formula & symmetry & theory & remark & result \\
\hline
orthorhombic HoScO$_2$Br$_2$ & #38 & r²SCAN+rVV10 & 4f moments left out & net magnetic moment μ 0.00 μB/atom \\
KCuPtCl6 & R3 & r²SCAN+rVV10 & - & net magnetic moment μ 0.00 μB/atom \\
hexagonal MgNi$_2$H$_6$ & #191 & DFT-r2SCAN & - & net magnetic moment μ 0.00 μB/atom \\
cubic PrB$_{12}$ & #225 & DFT-PBE & - & formation energy per atom -0.19 eV per atom \\
Ba2PbBiO6 & R-3 & DFT-r2SCAN & - & formation energy per atom -1.96 eV per atom \\
orthorhombic Hf$_3$Os$_2$Ge$_3$ & #63 & DFT-r2SCAN & - & mean atomic volume 17.2 Å³/atom \\
trigonal NaLiV$_2$Cl$_6$ & #149 & DFT-PBE & - & mean atomic volume 22.2 Å³/atom \\
cubic RhPS & #198 & r²SCAN+rVV10 & - & mean atomic volume 15.0 Å³/atom \\